DFT results

- rhombohedral Ag₅Cu₃ (No. 160): PET-OMat-S (machine-learned potential) bulk modulus 101 GPa
- Fe8N (I4/mmm): PBEsol total magnetic moment per atom 2.03 Bohr magnetons per atom [expt.: saturation moment per atom = 2.49 μB (α″, at unit-cell volume 205.8 A3)]